Calculated properties

BaSrLaFeO6 (F-43m, No. 216); HSE06 (remark: not the ground state); E_form -2.39 eV per atom